HSE06 on r2SCAN geometries run on amorphous oxide with a metal composition of In:Ga:Zn = 5:1:3, O atom (bonded to 2 In and 1 Ga; 2.58 Å from the defect) at interstitial H (charge -1; as H on metal; nearest metals In at 1.8 Å, Ga at 2.0 Å, Ga at 2.6 Å, Zn at 2.8 Å and In at 3.4 Å) (remark: such values missed their lab check; a learned potential made the glass; usually not the lowest form at this charge) finished: quadrupole coupling C_Q of ¹⁷O = 6.48 MHz
HSE06 on r2SCAN geometries run on amorphous In-Ga-Zn oxide (In:Ga:Zn = 4:2:3), O atom (bonded to 2 In, 1 Ga and 1 Zn; 2.77 Å from the defect) at an O vacancy holding one H (charge +1; as H on metal; the missing O was bonded to 2 In and 2 Zn; nearest metals In at 2.0 Å, Zn at 2.2 Å, In at 2.3 Å, Zn at 2.6 Å and In at 3.4 Å) (remark: such values missed their lab check; a learned potential made the glass) finished: quadrupole coupling C_Q of ¹⁷O = 3.74 MHz
HSE06 on r2SCAN geometries run on amorphous In-Ga-Zn oxide (In:Ga:Zn = 3:1:2), O atom (neighbours Ga at 1.87 Å (which has 3 O), In at 2.06 Å (5 O), In at 2.15 Å (6 O); 3.54 Å from the defect) at an O vacancy holding one H (charge -1; as H on metal; the missing O was bonded to 2 In, 1 Ga and 1 Zn; nearest metals Ga at 1.9 Å, Zn at 1.9 Å, In at 2.1 Å, In at 2.3 Å and In at 3.7 Å) (remark: such values missed their lab check; a learned potential made the glass; metals trap two of the electrons, and in HSE06 such forms are almost never as stable as charge +1) finished: quadrupole coupling C_Q of ¹⁷O = 5.63 MHz, field-gradient asymmetry η = 0.40
r2SCAN with semicore states run on amorphous oxide with a metal composition of In:Ga:Zn = 3:2:1, O atom (bonded to 2 In and 1 Ga at 1.90 to 2.13 Å), non-defective cell, melt-quench realization 1 (remark: such values missed their lab check; a learned potential made the glass) finished: quadrupole coupling C_Q of ¹⁷O = 4.57 MHz
LAK on r2SCAN geometries run on amorphous In-Ga-Zn oxide (In:Ga:Zn = 2:1:3), O atom (bonded to 2 Ga and 2 Zn at 1.84 to 2.08 Å), defect-free, quenched sample 1 (remark: such values missed their lab check; a learned potential made the glass) finished: quadrupole coupling C_Q of ¹⁷O = 1.87 MHz
LAK on r2SCAN geometries run on amorphous oxide with a metal composition of In:Ga:Zn = 1:2:1, O atom (bonded to 3 Ga at 1.85 to 1.91 Å), non-defective cell, melt-quench realization 1 (remark: such values missed their lab check; a learned potential made the glass) finished: quadrupole coupling C_Q of ¹⁷O = 4.12 MHz
HSE06 on r2SCAN geometries run on InGaZnO4 (amorphous, low density, 5.53 g/cm³), O atom (bonded to 1 In, 1 Ga and 1 Zn at 1.83 to 2.11 Å) (the higher in coupling of 2 such), non-defective cell, melt-quench realization 4 (remark: such values missed their lab check; a learned potential made the glass) finished: quadrupole coupling C_Q of ¹⁷O = 5.56 MHz
HSE06 on r2SCAN geometries run on amorphous oxide of In and Ga in the atomic ratio 3:1, O atom (bonded to 1 In and 2 Ga; to 2 In and 1 Ga without the defect; 2.46 Å from the defect) at an O vacancy holding one H (charge -1; as H on metal; the missing O was bonded to 2 In and 1 Ga; nearest metals In at 2.0 Å, In at 2.0 Å, In at 3.4 Å, In at 3.4 Å and In at 3.5 Å) (remark: such values missed their lab check; a learned potential made the glass; metals trap two of the electrons, and in HSE06 such forms are almost never as stable as charge +1) finished: quadrupole coupling C_Q of ¹⁷O = 5.81 MHz
r²SCAN run on amorphous oxide with a metal composition of In:Ga:Zn = 1:3:6, O atom (bonded to 1 Ga and 3 Zn; 3.25 Å from the defect) at interstitial H (charge -1; as H on metal; nearest metals Zn at 1.7 Å, Zn at 1.7 Å, Zn at 2.9 Å, Ga at 3.0 Å and Zn at 3.3 Å) (remark: such values missed their lab check; a learned potential made the glass; usually not the lowest form at this charge; includes a lasting rearrangement of the glass; the sign means little, as η is near 1) finished: quadrupole coupling C_Q of ¹⁷O = -1.40 MHz, field-gradient asymmetry η = 0.96
r2SCAN with semicore states run on amorphous oxide with a metal composition of In:Ga:Zn = 2:1:1, O atom (bonded to 1 In, 1 Ga and 1 Zn at 1.78 to 2.13 Å), non-defective cell, melt-quench realization 7 (remark: such values missed their lab check; a learned potential made the glass) finished: quadrupole coupling C_Q of ¹⁷O = 3.71 MHz
LAK on r2SCAN geometries run on Ga2O3 (amorphous), O atom (bonded to 4 Ga at 1.84 to 2.25 Å), non-defective cell, melt-quench realization 2 (remark: such values missed their lab check; a learned potential made the glass) finished: quadrupole coupling C_Q of ¹⁷O = 4.18 MHz
r²SCAN run on amorphous oxide with a metal composition of In:Ga:Zn = 1:1:4, O atom (bonded to 2 Ga and 1 Zn; 3.18 Å from the defect) at an O vacancy holding two H (charge 0; as two H on metals; the missing O was bonded to 1 In and 3 Zn; nearest metals Zn at 1.9 Å, Zn at 2.1 Å, Zn at 2.3 Å, In at 2.6 Å and Zn at 3.1 Å) (remark: such values missed their lab check; a learned potential made the glass) finished: quadrupole coupling C_Q of ¹⁷O = 5.80 MHz, field-gradient asymmetry η = 0.52
LAK on r2SCAN geometries run on amorphous oxide with a metal composition of In:Ga:Zn = 1:1:2, O atom (bonded to 2 In and 2 Ga at 1.85 to 2.23 Å), non-defective cell, melt-quench realization 6 (remark: such values missed their lab check; a learned potential made the glass) finished: quadrupole coupling C_Q of ¹⁷O = -1.08 MHz
LAK on r2SCAN geometries run on amorphous oxide of Ga and Zn in the atomic ratio 1:5, O atom (bonded to 2 Ga and 1 Zn; 2.86 Å from the defect) at interstitial H (charge -1; as a hydroxyl; nearest metals Zn at 2.2 Å, Ga at 2.3 Å, Zn at 2.5 Å, Zn at 2.6 Å and Zn at 2.7 Å) (remark: such values missed their lab check; a learned potential made the glass; metals trap two of the electrons, and in HSE06 such forms are almost never as stable as charge +1; includes a lasting rearrangement of the glass) finished: quadrupole coupling C_Q of ¹⁷O = 4.43 MHz
r2SCAN with semicore states run on amorphous oxide of In and Ga in the atomic ratio 2:1, O atom (bonded to 2 In and 2 Ga at 1.80 to 2.30 Å), non-defective cell, melt-quench realization 1 (remark: such values missed their lab check; a learned potential made the glass; the sign means little, as η is near 1) finished: quadrupole coupling C_Q of ¹⁷O = 2.14 MHz
r²SCAN run on amorphous oxide of Ga and Zn in the atomic ratio 5:1, O atom (bonded to 2 Ga and 1 Zn; 2.76 Å from the defect) at interstitial H (charge +1; as a hydroxyl; nearest metals Ga at 2.4 Å, Zn at 2.4 Å, Ga at 2.6 Å, Ga at 3.1 Å and Ga at 3.2 Å) (remark: such values missed their lab check; a learned potential made the glass; the sign means little, as η is near 1) finished: quadrupole coupling C_Q of ¹⁷O = 5.34 MHz, field-gradient asymmetry η = 0.94
r²SCAN run on amorphous oxide of In and Ga in the atomic ratio 1:1, O atom (bonded to 2 In and 2 Ga at 1.89 to 2.51 Å), non-defective cell, melt-quench realization 2 (remark: such values missed their lab check; a learned potential made the glass) finished: quadrupole coupling C_Q of ¹⁷O = -3.11 MHz, field-gradient asymmetry η = 0.83
HSE06 on r2SCAN geometries run on amorphous In-Ga-Zn oxide (In:Ga:Zn = 2:2:1), O atom (bonded to 3 In; 3.95 Å from the defect) at interstitial H (charge -1; as H on metal; nearest metals In at 1.8 Å, In at 2.0 Å, Ga at 2.8 Å, In at 3.1 Å and Zn at 3.2 Å) (remark: such values missed their lab check; a learned potential made the glass; usually not the lowest form at this charge) finished: quadrupole coupling C_Q of ¹⁷O = 5.13 MHz
r²SCAN run on amorphous oxide with a metal composition of In:Ga:Zn = 4:1:1, O atom (bonded to 3 In and 1 Zn; 2.89 Å from the defect) at interstitial H (charge -1; as H on metal; nearest metals Zn at 1.7 Å, In at 2.3 Å, In at 2.4 Å, In at 2.5 Å and In at 3.0 Å) (remark: such values missed their lab check; a learned potential made the glass; usually not the lowest form at this charge; includes a lasting rearrangement of the glass) finished: quadrupole coupling C_Q of ¹⁷O = 2.53 MHz, field-gradient asymmetry η = 0.71
LAK on r2SCAN geometries run on amorphous oxide with a metal composition of In:Ga:Zn = 2:3:1, O atom (bonded to 2 In, 1 Ga and 1 Zn at 1.86 to 2.39 Å), non-defective cell, melt-quench realization 1 (remark: such values missed their lab check; a learned potential made the glass; the sign means little, as η is near 1) finished: quadrupole coupling C_Q of ¹⁷O = -2.73 MHz
HSE06 on r2SCAN geometries run on amorphous In-Ga oxide (In:Ga = 1:2), O atom (bonded to 1 In and 3 Ga; 3.70 Å from the defect) at an O vacancy holding one H (charge +1; as H on metal; the missing O was bonded to 1 In and 2 Ga; nearest metals Ga at 1.9 Å, Ga at 2.0 Å, In at 2.3 Å, In at 3.3 Å and Ga at 3.5 Å) (remark: such values missed their lab check; a learned potential made the glass) finished: quadrupole coupling C_Q of ¹⁷O = 4.40 MHz
HSE06 on r2SCAN geometries run on amorphous oxide with a metal composition of In:Ga:Zn = 5:1:6, O atom (bonded to 2 In and 1 Ga; 3.06 Å from the defect) at interstitial H (charge +1; as a hydroxyl; nearest metals Zn at 2.2 Å, Zn at 2.5 Å, In at 2.6 Å, In at 2.7 Å and Ga at 2.9 Å) (remark: such values missed their lab check; a learned potential made the glass) finished: quadrupole coupling C_Q of ¹⁷O = 5.42 MHz
HSE06 on r2SCAN geometries run on amorphous oxide of In and Zn in the atomic ratio 1:3, O atom (bonded to 2 In and 1 Zn; to 2 In and 2 Zn without the defect; 3.44 Å from the defect) at interstitial H (charge -1; as a hydroxyl; nearest metals Zn at 2.2 Å, Zn at 2.4 Å, Zn at 2.4 Å, In at 2.6 Å and Zn at 2.7 Å) (remark: such values missed their lab check; a learned potential made the glass; it may ionize in a larger cell; metals trap two of the electrons, and in HSE06 such forms are almost never as stable as charge +1; includes a lasting rearrangement of the glass; the sign means little, as η is near 1) finished: quadrupole coupling C_Q of ¹⁷O = -1.09 MHz
r2SCAN with semicore states run on amorphous In-Ga-Zn oxide (In:Ga:Zn = 10:1:1), O atom (bonded to 2 In and 1 Ga at 1.87 to 2.21 Å), defect-free, quenched sample 4 (remark: such values missed their lab check; a learned potential made the glass) finished: quadrupole coupling C_Q of ¹⁷O = 6.00 MHz
LAK on r2SCAN geometries run on amorphous oxide of In and Zn in the atomic ratio 1:2, O atom (bonded to 1 In and 3 Zn at 1.92 to 2.18 Å), non-defective cell, melt-quench realization 1 (remark: such values missed their lab check; a learned potential made the glass) finished: quadrupole coupling C_Q of ¹⁷O = -2.57 MHz
HSE06 on r2SCAN geometries run on amorphous oxide with a metal composition of In:Ga:Zn = 1:3:2, O atom (bonded to 1 In, 1 Ga and 1 Zn; 3.89 Å from the defect) at an O vacancy (charge +2; the missing O was bonded to 2 In, 1 Ga and 1 Zn; nearest metals In at 2.1 Å, Ga at 2.2 Å, Zn at 2.5 Å, Zn at 3.6 Å and In at 3.6 Å) (remark: such values missed their lab check; a learned potential made the glass) finished: quadrupole coupling C_Q of ¹⁷O = 5.43 MHz
HSE06 on r2SCAN geometries run on amorphous In-Ga-Zn oxide (In:Ga:Zn = 1:4:1), O atom (bonded to 3 Ga and 1 Zn; 2.77 Å from the defect) at an O vacancy holding one H (charge -1; as H on metal; the missing O was bonded to 1 In and 2 Ga; nearest metals Ga at 1.5 Å, In at 1.6 Å, Ga at 2.3 Å, Ga at 3.3 Å and Zn at 3.6 Å) (remark: such values missed their lab check; a learned potential made the glass; metals trap two of the electrons, and in HSE06 such forms are almost never as stable as charge +1) finished: quadrupole coupling C_Q of ¹⁷O = -3.46 MHz
HSE06 on r2SCAN geometries run on amorphous oxide with a metal composition of In:Ga:Zn = 2:1:2, O atom (bonded to 3 In and 1 Zn; 2.54 Å from the defect) at an O vacancy holding two H (charge 0; as two H on metals; the missing O was bonded to 2 In and 2 Zn; nearest metals In at 2.2 Å, In at 2.2 Å, Zn at 2.6 Å, Zn at 3.1 Å and In at 3.7 Å) (remark: such values missed their lab check; a learned potential made the glass) finished: quadrupole coupling C_Q of ¹⁷O = 1.73 MHz